DFT results

Compound, Space group, Functional, Remark, Result
Ga4InZn3Ca2, P-4m2, r2SCAN meta-GGA, "metallic, and in good metals electrons carry most of the heat", bulk modulus divided by modulus of rigidity 1.67; speed of sound (longitudinal) 4.50 km s⁻¹; speed of sound (transverse waves) 2.60 km s⁻¹; average sound speed v_avg 2.88 km s⁻¹; ΘD 317 K; theoretical minimum κL 0.74 W/(m·K)
CsPSeS2, Immm, r²SCAN+rVV10, -, ΔE(VB1–VB2) 0.00 eV
TlPO4, Cmcm, HSE06 hybrid DFT, -, computed Eg (direct) 2.92 eV; computed band gap including spin-orbit coupling 2.54 eV; computed direct band gap with SOC 2.94 eV
YSF, C2/m, r2SCAN meta-GGA, -, a-axis electron effective mass 0.54 m0; conduction-band effective mass along b 0.87 m0; me* (⊥ ab) 3.0 m0
KSO2Cl, P21, r2SCAN meta-GGA, -, nearest-neighbour bond length d(S–O) 1.46 Å; nearest-neighbour bond length d(S–Cl) 2.52 Å; nearest-neighbour bond length d(K–O) 2.77 Å
V2PdO6, C2/c, HSE06 hybrid DFT, -, computed E_gap 2.01 eV
PdCoAg2F6, P-1, r²SCAN+U, -, shear modulus μ 15.7 GPa; elastic modulus 43.0 GPa; Poisson's ratio 0.37; crystallographic density Dx 6.21 g/cc; incompressibility K 49.6 GPa; elastic anisotropy index Aᵁ 2.7
Sn2CeLi, Cmcm, r2SCAN meta-GGA, -, absolute value of the spin moment μS at the Ce site (SOC included) 1.07 Bohr magnetons
InPd3Mg2Y3, Amm2, r2SCAN meta-GGA, -, avg. Bader charge (Y) 1.63 e; avg. Bader charge (Mg) 1.36 e; avg. Bader charge (Pd) -2.37 e; avg. Bader charge (In) -0.49 e
Sn2Ir2La5, Cmce, r2SCAN meta-GGA, -, Sn 5s orbital occupancy per atom 1.4; barycentre of the filled part of the Sn 5s band referenced to the Fermi energy -6.89 eV; Sn 5p orbital occupancy per atom 2.8; barycentre of the filled part of the Sn 5p band referenced to the Fermi energy -1.45 eV
In7AuBa2, P4mm, r2SCAN meta-GGA, -, real relative permittivity (n² − k²) at 633 nm -3.9; imaginary part of the dielectric function at 633 nm 22
BaCuP2, Cmcm, r2SCAN meta-GGA, -, avg. Bader charge (Ba) 1.30 e; avg. Bader charge (Cu) 0.21 e; avg. Bader charge (P) -0.76 e
RbTaSiS5, P-1, r²SCAN+rVV10, -, bulk modulus divided by modulus of rigidity 1.59; speed of sound (longitudinal) 3.48 km s⁻¹; speed of sound (transverse waves) 2.03 km s⁻¹; average sound speed v_avg 2.26 km s⁻¹; ΘD 232 K; theoretical minimum κL 0.50 W/(m·K)
Li6Sr3Nb2O11, Pmma, r²SCAN shifted to the HSE06 gap, -, threshold energy for direct absorption of 1 per micrometer 5.53 eV; computed E_onset − Eg 0.33 eV; threshold energy for direct absorption of 10 per micrometer 5.77 eV; direct-transition absorption coefficient α(589 nm) 0.00 per μm; ideal PCE at 0.5 μm absorber thickness (direct transitions only) 0.0 %
Mo2V3B6, Cmmm, r2SCAN meta-GGA, "metallic, and in good metals electrons carry most of the heat", bulk modulus divided by modulus of rigidity 1.37; speed of sound (longitudinal) 9.44 km s⁻¹; speed of sound (transverse waves) 5.74 km s⁻¹; average sound speed v_avg 6.34 km s⁻¹; ΘD 903 K; theoretical minimum κL 2.7 W/(m·K)
Hf2BeSrN4, Cmcm, r²SCAN shifted to the HSE06 gap, -, long-wavelength refractive index 2.63; high-frequency relative permittivity 6.89; real refractive index (589 nm) 2.84; static electronic birefringence 0.122; 589 nm birefringence 0.265; threshold energy for direct absorption of 1 per micrometer 2.40 eV
BaSr2Pt9, R-3m, r2SCAN meta-GGA, -, formation energy per atom -0.77 eV/atom
CsTlS2O8, R-3, r2SCAN meta-GGA, -, S 3p orbital occupancy per atom 1.2; DOS-weighted average of E − E_VBM over occupied S 3p states -5.76 eV; O 2p orbital occupancy per atom 4.9; DOS-weighted average of E − E_VBM over occupied O 2p states -2.59 eV
ZnRb2O2, P21/c, r2SCAN meta-GGA, -, E_above_hull 0.0 meV/atom; cohesive energy 3.16 eV/atom; crystallographic density Dx 4.24 g/cc
C14H12Cl4Sn, C2/c, r²SCAN+rVV10, -, E_above_hull 167 meV/atom; cohesive energy 4.82 eV/atom; crystallographic density Dx 1.96 g/cc; formation enthalpy with spin-orbit coupling -0.148 eV/atom
In4Sc, I4/m, r2SCAN meta-GGA, -, ε2 at 3 eV excluding the intraband (Drude) term 15; ε2 at 5 eV excluding the intraband (Drude) term 3.3
Ga2Na4S5, P21/c, r²SCAN + SOC, -, spin splitting ΔEVB 0.00 meV; valence-band spin-splitting constant 0.00 eV Å; spin-orbit-induced spin splitting in the conduction band 0.00 meV; spin-splitting parameter α of the conduction band 0.00 eV Å
ZrRhAs, F-43m, r²SCAN shifted to the HSE06 gap, -, direct-transition absorption coefficient α(589 nm) 6.2 per μm; ideal PCE at 0.5 μm absorber thickness (direct transitions only) 19.4 %
FeNi5Cu2, I4/mmm, r2SCAN meta-GGA, -, absorption cross section per unit volume of a small sphere in water from 400 to 700 nm 15 μm²/μm³; absorption cross section per unit volume of a small sphere in water from 700 to 1350 nm 3.6 μm²/μm³
BiSbTe2, P3m1, r²SCAN+rVV10, -, ε2 at 3 eV excluding the intraband (Drude) term 22; ε2 at 5 eV excluding the intraband (Drude) term 5.2
PtPd5, C2/m, r2SCAN meta-GGA, -, formation energy per atom -0.02 eV/atom
C26H16N8O2, P-1, r²SCAN+rVV10, -, N 2p orbital occupancy per atom 3.5; DOS-weighted average of E − E_VBM over occupied N 2p states -4.73 eV
Ir2Rh3La2B4, Fmmm, r2SCAN meta-GGA, -, computed band gap including spin-orbit coupling 0.00 eV
LaYTe2, R3m, r²SCAN+rVV10, -, La 5d projected DOS at the Fermi level (states/eV per La atom) 0.60; La 4f projected DOS at the Fermi level (states/eV per La atom) 0.11; Y 4d projected DOS at the Fermi level (states/eV per Y atom) 0.54; Te 5s projected DOS at the Fermi level (states/eV per Te atom) 0.004; Te 5p projected DOS at the Fermi level (states/eV per Te atom) 0.036
ZnCu2RuSc4, R-3m, r2SCAN meta-GGA, -, "ħω_p (intraband, unscreened) 4.21 eV; lowest bare plasma energy over all polarisations 4.09 eV; lowest plasmon frequency 13.18 eV; solar-weighted absorptance of an optically thick sample 43 %; T_vis of a 10 nm film 32 %; width of the hyperbolic frequency range 0.00 eV"
PdTi2C, R-3m, r2SCAN meta-GGA, -, optical reflectivity R at 450 nm 45 %; optical reflectivity R at 550 nm 44 %; optical reflectivity R at 633 nm 43 %; optical reflectivity R at 650 nm 43 %
TiMnSn, P63/mmc, r2SCAN meta-GGA, -, "ħω_p (intraband, unscreened) 4.25 eV; lowest bare plasma energy over all polarisations 3.39 eV; lowest plasmon frequency 16.05 eV; solar-weighted absorptance of an optically thick sample 48 %; T_vis of a 10 nm film 26 %; width of the hyperbolic frequency range 0.00 eV"